When Sr2CoNbO6 [Fm-3m] is calculated with HSE06, the calculated electronic band gap is 3.8 eV.
We ran an optimally tuned hybrid with spin-orbit coupling on tetragonal InTlTe2 and found that its calculated electronic band gap is 0.9 eV. When it is measured, the band gap is 0.86 eV (indirect).
We ran HSE06 on IrBa2O5 [Pnma, no. 62] and found that its calculated electronic band gap is 2.0 eV.
We ran rev-vdW-DF2 on TbAgTe2 [P-421m] (remark: 4f levels left out) and found that its calculated electronic band gap is 0.8 eV.